Simulation summary

Calculations on TaAs [I41md, tetragonal] with r2SCAN yield a shear modulus (Hill average) of 99.94 GPa, a Young's modulus (Hill average) of 254.4 GPa, an elastic constant C11 of 308.6 GPa, an elastic constant C12 of 157.3 GPa, an elastic constant C13 of 126.6 GPa and an elastic constant C33 of 257.2 GPa.

With r2SCAN0, we obtain for Bi2TeSe [P3m1] (+0.5% uniaxial strain along [11-20]) (remark: doubtful: the step to a band edge, which was taken from another method's bands, may not hold here) a computed band gap of 0.78 eV.

With PBE+D3(BJ), we obtain for Hf3ZrSe3STe4 [Cm, monoclinic] (-0.8% uniaxial strain parallel to [010]) a volume of 26.2 Å³ per atom.

With PBEsol, we obtain for a free-standing 2D crystal of Bi2SeTe2 an electron affinity of 3.85 eV.

Calculations on PbSnO3 [Pm-3m, cubic] (at the lattice parameters of PbTiO3) with PBE yield a shear modulus (Hill average) of 113.4 GPa, a Young's modulus (Hill average) of 292.9 GPa, an elastic constant C11 of 415.4 GPa, an elastic constant C12 of 143.6 GPa and an elastic constant C44 of 100.5 GPa.

With LDA, we obtain for Ba3TaTi2O9 [P4/mmm, tetragonal] (remark: doubtful: it includes the strain energy of another functional's geometry) a formation energy of -3.45 eV per atom.

With HSEsol, we obtain for TiSiC2 [R3m, rhombohedral] (biaxially strained by -1% in the (0001) plane) a computed smallest direct gap of 2.147 eV.

With PBEsol, we obtain for ScInSi2O7 [C2, monoclinic] a formation energy of -2.80 eV per atom.